Relaxed structures from a DFT study of Si(CH3)3(OCH(CH2N(CH3)2)(CH3)) adsorbed on Cu(111)

They can include metastable forms and reference structures, such as a clean host or a free molecule. Learned potentials proposed many of the starting structures, and made any amorphous part.

A slab (C8Cu100H21NOSi), relaxed in rev-vdW-DF2 with the first 50 atoms held:
132
Lattice="12.7551 0 0 -6.3776 11.0463 0 0 0 27.5" pbc="T T F"
Cu 1.275 0.736 6
Cu 3.826 0.736 6
Cu 6.378 0.736 6
Cu 8.929 0.736 6
Cu 11.48 0.736 6
Cu 0 2.946 6
Cu 2.551 2.946 6
Cu 5.102 2.946 6
Cu 7.653 2.946 6
Cu 10.204 2.946 6
Cu -1.276 5.155 6
Cu 1.275 5.155 6
Cu 3.826 5.155 6
Cu 6.378 5.155 6
Cu 8.929 5.155 6
Cu -2.551 7.364 6
Cu 0 7.364 6
Cu 2.551 7.364 6
Cu 5.102 7.364 6
Cu 7.653 7.364 6
Cu -3.827 9.573 6
Cu -1.276 9.573 6
Cu 1.275 9.573 6
Cu 3.826 9.573 6
Cu 6.378 9.573 6
Cu 0 0 8.083
Cu 2.551 0 8.083
Cu 5.102 0 8.083
Cu 7.653 0 8.083
Cu 10.204 0 8.083
Cu -1.276 2.209 8.083
Cu 1.276 2.209 8.083
Cu 3.826 2.209 8.083
Cu 6.378 2.209 8.083
Cu 8.929 2.209 8.083
Cu -2.551 4.418 8.083
Cu 0 4.418 8.083
Cu 2.551 4.418 8.083
Cu 5.102 4.418 8.083
Cu 7.653 4.418 8.083
Cu -3.827 6.628 8.083
Cu -1.276 6.628 8.083
Cu 1.275 6.628 8.083
Cu 3.826 6.628 8.083
Cu 6.378 6.628 8.083
Cu -5.102 8.837 8.083
Cu -2.551 8.837 8.083
Cu 0 8.837 8.083
Cu 2.551 8.837 8.083
Cu 5.102 8.837 8.083
Cu 5.101 1.474 10.15
Cu 7.654 1.474 10.143
Cu 10.199 1.473 10.143
Cu -1.276 3.681 10.141
Cu 6.373 3.682 10.143
Cu -0.001 5.895 10.142
Cu 5.099 5.895 10.144
Cu -3.83 8.104 10.139
Cu -1.274 8.101 10.14
Cu 1.277 8.104 10.149
Cu 6.371 8.101 10.142
Cu -5.107 10.313 10.149
Cu -2.551 10.313 10.149
Cu 2.549 10.31 10.15
Cu -0.003 1.474 10.151
Cu 2.548 1.475 10.152
Cu 1.275 3.684 10.152
Cu 3.824 3.684 10.152
Cu 8.925 3.707 10.191
Cu -2.574 5.879 10.188
Cu 2.549 5.894 10.151
Cu 7.671 5.879 10.189
Cu 3.821 8.104 10.151
Cu 0 10.312 10.15
Cu 5.097 10.312 10.151
Cu 1.27 0.742 12.215
Cu 3.821 0.742 12.213
Cu 6.371 0.736 12.215
Cu 8.922 0.738 12.208
Cu 11.476 0.736 12.216
Cu 0 2.946 12.219
Cu 2.546 2.949 12.219
Cu 5.092 2.945 12.218
Cu 7.629 2.931 12.19
Cu 10.216 2.934 12.187
Cu -1.256 5.149 12.183
Cu 6.349 5.15 12.188
Cu 1.276 5.159 12.217
Cu 3.816 5.159 12.216
Cu -2.552 7.396 12.175
Cu -0.002 7.37 12.204
Cu 2.545 7.369 12.219
Cu 5.093 7.369 12.207
Cu 7.641 7.389 12.183
Cu -3.832 9.584 12.206
Cu -1.276 9.582 12.211
Cu 1.271 9.577 12.216
Cu 3.819 9.577 12.218
Cu 6.367 9.581 12.213
Cu 8.919 5.155 12.446
H -2.716 7.001 14.549
N 8.947 5.206 14.702
H -1.746 5.521 14.704
H 8.27 3.211 14.824
H 6.842 5.16 14.825
H 7.556 6.799 14.833
H -4.823 9.182 14.844
H 10.046 3.402 14.861
H -1.661 9.269 14.9
C -2.641 6.039 15.092
C 9.094 3.829 15.212
C 7.676 5.771 15.203
H -1.978 10.829 15.668
C -4.857 9.524 15.893
C -1.807 9.76 15.878
H -4.997 10.617 15.867
H -0.536 7.362 16.152
H 9.064 3.796 16.317
H 7.647 5.785 16.307
H 7.008 9.078 16.365
H -0.867 9.678 16.444
C -2.43 6.358 16.584
H -0.372 5.685 16.719
C -0.946 6.615 16.847
Si -3.286 9.081 16.817
O -3.261 7.424 17.025
H -2.734 5.485 17.19
H -0.802 6.973 17.876
C -3.334 9.815 18.539
H -3.407 10.913 18.497
H -4.199 9.438 19.104
H -2.424 9.558 19.102

A slab (C8Cu100H21NOSi), relaxed in rev-vdW-DF2 with the first 50 atoms held:
132
Lattice="12.7551 0 0 -6.3776 11.0463 0 0 0 27.5" pbc="T T F"
Cu 1.275 0.736 6
Cu 3.826 0.736 6
Cu 6.378 0.736 6
Cu 8.929 0.736 6
Cu 11.48 0.736 6
Cu 0 2.946 6
Cu 2.551 2.946 6
Cu 5.102 2.946 6
Cu 7.653 2.946 6
Cu 10.204 2.946 6
Cu -1.276 5.155 6
Cu 1.275 5.155 6
Cu 3.826 5.155 6
Cu 6.378 5.155 6
Cu 8.929 5.155 6
Cu -2.551 7.364 6
Cu 0 7.364 6
Cu 2.551 7.364 6
Cu 5.102 7.364 6
Cu 7.653 7.364 6
Cu -3.827 9.573 6
Cu -1.276 9.573 6
Cu 1.275 9.573 6
Cu 3.826 9.573 6
Cu 6.378 9.573 6
Cu 0 0 8.083
Cu 2.551 0 8.083
Cu 5.102 0 8.083
Cu 7.653 0 8.083
Cu 10.204 0 8.083
Cu -1.276 2.209 8.083
Cu 1.276 2.209 8.083
Cu 3.826 2.209 8.083
Cu 6.378 2.209 8.083
Cu 8.929 2.209 8.083
Cu -2.551 4.418 8.083
Cu 0 4.418 8.083
Cu 2.551 4.418 8.083
Cu 5.102 4.418 8.083
Cu 7.653 4.418 8.083
Cu -3.827 6.628 8.083
Cu -1.276 6.628 8.083
Cu 1.275 6.628 8.083
Cu 3.826 6.628 8.083
Cu 6.378 6.628 8.083
Cu -5.102 8.837 8.083
Cu -2.551 8.837 8.083
Cu 0 8.837 8.083
Cu 2.551 8.837 8.083
Cu 5.102 8.837 8.083
Cu 5.101 1.474 10.15
Cu 7.654 1.474 10.143
Cu 10.199 1.472 10.143
Cu -1.276 3.68 10.141
Cu 6.373 3.682 10.143
Cu -0.001 5.894 10.142
Cu 5.099 5.895 10.144
Cu -3.83 8.104 10.14
Cu -1.274 8.1 10.139
Cu 1.277 8.104 10.148
Cu 6.372 8.101 10.143
Cu -2.552 10.313 10.149
Cu 0 10.312 10.15
Cu 2.55 10.31 10.149
Cu -0.003 1.473 10.151
Cu 2.549 1.475 10.152
Cu 1.275 3.683 10.152
Cu 3.824 3.683 10.152
Cu 8.925 3.706 10.191
Cu -2.574 5.879 10.187
Cu 2.55 5.893 10.152
Cu 7.671 5.878 10.19
Cu 3.822 8.103 10.151
Cu -5.106 10.312 10.151
Cu 5.098 10.311 10.151
Cu 1.271 0.74 12.216
Cu 3.822 0.741 12.215
Cu 6.371 0.735 12.215
Cu 8.922 0.737 12.208
Cu 11.476 0.735 12.217
Cu 0.001 2.944 12.219
Cu 2.546 2.948 12.219
Cu 5.091 2.944 12.219
Cu 7.628 2.931 12.19
Cu 10.215 2.932 12.188
Cu -1.256 5.146 12.179
Cu 6.349 5.15 12.191
Cu 1.277 5.158 12.217
Cu 3.816 5.158 12.217
Cu -2.55 7.393 12.175
Cu -0.001 7.368 12.201
Cu 2.546 7.368 12.219
Cu 5.094 7.368 12.209
Cu 7.642 7.388 12.184
Cu -3.831 9.582 12.21
Cu -1.275 9.581 12.209
Cu 1.273 9.576 12.215
Cu 3.82 9.576 12.219
Cu 6.367 9.58 12.213
Cu 8.919 5.155 12.446
H -2.426 6.796 14.551
H -1.706 5.179 14.689
N 8.964 5.199 14.702
H 7.976 3.339 14.822
H 6.881 5.489 14.847
H 7.845 6.993 14.827
H -4.106 9.242 14.803
H 9.758 3.242 14.863
H -0.986 8.826 14.888
C -2.503 5.832 15.089
C 8.887 3.816 15.212
C 7.805 5.963 15.209
H -1.054 10.428 15.633
C -4.098 9.603 15.847
H -4.061 10.704 15.802
C -1.054 9.348 15.858
H -0.192 6.758 16.143
H 8.848 3.788 16.317
H 7.794 5.996 16.313
H -5.055 9.315 16.311
H -0.141 9.126 16.429
C -2.232 6.101 16.581
H -0.324 5.079 16.71
C -0.726 6.096 16.84
Si -2.628 8.929 16.795
O -2.865 7.293 17.031
H -2.68 5.291 17.185
H -0.519 6.423 17.868
H -2.49 10.784 18.45
C -2.573 9.687 18.506
H -1.712 9.311 19.078
H -3.485 9.445 19.072

A slab (C8Cu100H21NOSi), relaxed in rev-vdW-DF2 with the first 50 atoms held:
132
Lattice="12.7551 0 0 -6.3776 11.0463 0 0 0 27.5" pbc="T T F"
Cu 1.275 0.736 6
Cu 3.826 0.736 6
Cu 6.378 0.736 6
Cu 8.929 0.736 6
Cu 11.48 0.736 6
Cu 0 2.946 6
Cu 2.551 2.946 6
Cu 5.102 2.946 6
Cu 7.653 2.946 6
Cu 10.204 2.946 6
Cu -1.276 5.155 6
Cu 1.275 5.155 6
Cu 3.826 5.155 6
Cu 6.378 5.155 6
Cu 8.929 5.155 6
Cu -2.551 7.364 6
Cu 0 7.364 6
Cu 2.551 7.364 6
Cu 5.102 7.364 6
Cu 7.653 7.364 6
Cu -3.827 9.573 6
Cu -1.276 9.573 6
Cu 1.275 9.573 6
Cu 3.826 9.573 6
Cu 6.378 9.573 6
Cu 0 0 8.083
Cu 2.551 0 8.083
Cu 5.102 0 8.083
Cu 7.653 0 8.083
Cu 10.204 0 8.083
Cu -1.276 2.209 8.083
Cu 1.276 2.209 8.083
Cu 3.826 2.209 8.083
Cu 6.378 2.209 8.083
Cu 8.929 2.209 8.083
Cu -2.551 4.418 8.083
Cu 0 4.418 8.083
Cu 2.551 4.418 8.083
Cu 5.102 4.418 8.083
Cu 7.653 4.418 8.083
Cu -3.827 6.628 8.083
Cu -1.276 6.628 8.083
Cu 1.275 6.628 8.083
Cu 3.826 6.628 8.083
Cu 6.378 6.628 8.083
Cu -5.102 8.837 8.083
Cu -2.551 8.837 8.083
Cu 0 8.837 8.083
Cu 2.551 8.837 8.083
Cu 5.102 8.837 8.083
Cu 2.548 1.472 10.149
Cu 5.102 1.47 10.139
Cu 7.651 1.472 10.141
Cu 1.271 3.685 10.15
Cu 3.822 3.683 10.141
Cu 8.93 3.684 10.143
Cu -2.552 5.896 10.144
Cu 2.546 5.896 10.142
Cu -3.826 8.1 10.143
Cu 3.822 8.101 10.144
Cu 6.377 8.103 10.144
Cu -2.552 10.308 10.15
Cu -0.001 10.307 10.15
Cu -0.002 1.474 10.153
Cu 10.203 1.473 10.15
Cu -1.276 3.685 10.151
Cu 6.376 3.709 10.185
Cu -0.003 5.895 10.151
Cu 5.122 5.88 10.189
Cu 7.631 5.882 10.19
Cu -1.276 8.101 10.151
Cu 1.272 8.101 10.152
Cu -5.102 10.311 10.15
Cu 2.548 10.31 10.151
Cu 5.099 10.311 10.151
Cu 1.27 0.739 12.216
Cu 3.819 0.733 12.21
Cu 6.373 0.736 12.202
Cu 8.928 0.735 12.212
Cu 11.476 0.739 12.218
Cu -0.004 2.948 12.219
Cu 2.538 2.944 12.206
Cu 5.085 2.926 12.174
Cu 7.662 2.933 12.183
Cu 10.206 2.945 12.211
Cu -1.275 5.159 12.216
Cu 1.265 5.159 12.217
Cu 3.797 5.159 12.182
Cu 8.947 5.158 12.191
Cu -2.554 7.37 12.215
Cu -0.005 7.368 12.22
Cu 2.544 7.368 12.216
Cu 5.089 7.386 12.188
Cu 7.66 7.389 12.192
Cu -3.828 9.578 12.215
Cu -1.279 9.574 12.214
Cu 1.27 9.574 12.216
Cu 3.819 9.579 12.217
Cu 6.374 9.582 12.212
Cu 6.379 5.16 12.447
H 5.183 3.351 14.537
H 4.269 4.867 14.696
N 6.34 5.101 14.705
H 7.224 1.109 14.825
H 7.67 3.457 14.833
H 8.445 5.068 14.835
H 7.093 7.068 14.839
H 4.071 1.111 14.871
H 5.312 6.946 14.869
C 5.141 4.312 15.086
C 7.587 4.487 15.207
C 6.245 6.481 15.221
H -2.027 10.582 15.624
C 4.199 0.606 15.845
H 0.99 10.716 15.847
C 7.251 0.765 15.874
H 2.988 3.05 16.119
H 8.151 1.19 16.346
H 7.611 4.464 16.311
H 6.272 6.508 16.326
H 3.257 0.702 16.405
C 4.909 3.991 16.575
H 2.873 4.725 16.702
Si 5.689 1.242 16.795
C 3.417 3.776 16.824
O 5.705 2.897 17.012
H 5.235 4.85 17.189
H 3.255 3.413 17.849
C 5.714 0.497 18.513
H -0.598 10.445 18.466
H 4.802 0.758 19.072
H 6.578 0.863 19.088

A slab (C8Cu100H21NOSi), relaxed in rev-vdW-DF2 with the first 50 atoms held:
132
Lattice="12.7551 0 0 -6.3776 11.0463 0 0 0 27.5" pbc="T T F"
Cu 1.275 0.736 6
Cu 3.826 0.736 6
Cu 6.378 0.736 6
Cu 8.929 0.736 6
Cu 11.48 0.736 6
Cu 0 2.946 6
Cu 2.551 2.946 6
Cu 5.102 2.946 6
Cu 7.653 2.946 6
Cu 10.204 2.946 6
Cu -1.276 5.155 6
Cu 1.275 5.155 6
Cu 3.826 5.155 6
Cu 6.378 5.155 6
Cu 8.929 5.155 6
Cu -2.551 7.364 6
Cu 0 7.364 6
Cu 2.551 7.364 6
Cu 5.102 7.364 6
Cu 7.653 7.364 6
Cu -3.827 9.573 6
Cu -1.276 9.573 6
Cu 1.275 9.573 6
Cu 3.826 9.573 6
Cu 6.378 9.573 6
Cu 0 0 8.083
Cu 2.551 0 8.083
Cu 5.102 0 8.083
Cu 7.653 0 8.083
Cu 10.204 0 8.083
Cu -1.276 2.209 8.083
Cu 1.276 2.209 8.083
Cu 3.826 2.209 8.083
Cu 6.378 2.209 8.083
Cu 8.929 2.209 8.083
Cu -2.551 4.418 8.083
Cu 0 4.418 8.083
Cu 2.551 4.418 8.083
Cu 5.102 4.418 8.083
Cu 7.653 4.418 8.083
Cu -3.827 6.628 8.083
Cu -1.276 6.628 8.083
Cu 1.275 6.628 8.083
Cu 3.826 6.628 8.083
Cu 6.378 6.628 8.083
Cu -5.102 8.837 8.083
Cu -2.551 8.837 8.083
Cu 0 8.837 8.083
Cu 2.551 8.837 8.083
Cu 5.102 8.837 8.083
Cu 5.096 1.476 10.15
Cu 7.65 1.477 10.149
Cu 10.205 1.476 10.148
Cu -1.277 3.681 10.15
Cu 1.276 3.682 10.144
Cu 3.821 3.683 10.145
Cu -0.003 5.889 10.143
Cu 5.101 5.892 10.145
Cu -1.28 8.103 10.14
Cu 6.376 8.105 10.144
Cu -2.557 10.313 10.149
Cu -0.007 10.313 10.137
Cu 2.551 10.314 10.14
Cu 5.105 10.312 10.14
Cu 0 1.475 10.15
Cu 2.547 1.475 10.151
Cu 6.375 3.683 10.151
Cu 8.927 3.684 10.152
Cu -2.555 5.893 10.15
Cu 2.549 5.916 10.191
Cu 7.652 5.893 10.151
Cu -3.83 8.104 10.151
Cu 1.295 8.089 10.184
Cu 3.803 8.09 10.187
Cu -5.104 10.313 10.15
Cu 1.271 0.74 12.219
Cu 3.818 0.74 12.214
Cu 6.368 0.747 12.209
Cu 11.478 0.745 12.216
Cu 8.925 0.751 12.206
Cu -0.007 2.944 12.216
Cu 2.545 2.947 12.215
Cu 5.097 2.947 12.216
Cu 10.199 2.95 12.217
Cu 7.648 2.95 12.218
Cu 1.258 5.138 12.192
Cu 3.833 5.142 12.195
Cu -1.287 5.154 12.211
Cu 6.377 5.156 12.213
Cu 8.923 5.158 12.218
Cu -2.562 7.367 12.213
Cu -0.026 7.363 12.181
Cu 5.118 7.367 12.188
Cu 7.652 7.369 12.216
Cu -3.834 9.579 12.216
Cu -1.285 9.577 12.2
Cu 1.256 9.6 12.168
Cu 3.837 9.601 12.178
Cu 6.375 9.58 12.214
Cu 2.547 7.364 12.442
H 1.437 9.264 14.497
H 3.203 9.433 14.63
N 2.513 7.466 14.698
H 0.453 6.997 14.83
H -1.45 8.383 14.83
H 6.201 0.204 14.855
H 1.56 5.593 14.854
H 3.949 5.93 14.875
H 4.623 7.583 14.856
C 2.329 8.899 15.045
C 1.413 6.624 15.211
C 3.795 6.96 15.227
H 4.678 0.61 15.659
C 5.721 0.3 15.844
C -1.754 8.497 15.886
H -2.801 8.84 15.879
H 8.463 0.368 15.969
H 1.382 6.628 16.315
H 3.808 6.957 16.333
H 6.22 1.116 16.389
H -1.728 7.501 16.355
C 2.16 9.299 16.521
H 3.67 10.856 16.55
C 2.584 10.758 16.698
Si -0.666 9.725 16.794
O 0.844 9.043 16.996
H 2.821 8.675 17.149
H 8.715 0.056 17.712
C -1.336 10 18.521
H -2.372 10.371 18.488
H -1.332 9.062 19.096
H -0.729 10.734 19.071
